Q³ α-cristobalite SiO2(101) surface (4.9 SiOH nm⁻²), band of the bend of OH bonded to Si (the higher in wavenumber of 2 such; one mode per cell) at the reacting site after the step Hf-O-H* + InMe3 → Hf-O-InMe2* + CH4 (earlier: HfCl4 binds at O-H and loses Cl as HCl, then H2O replaces the grafted group's Cl with OH, releasing HCl (three times)), 1.6 nm² surface cell; r2SCAN+rVV10 (remark: such values missed their lab check in r2SCAN+rVV10; the product may have lower forms); harmonic wavenumber 1069 cm-1; harmonic wavenumber with D in place of H 788 cm-1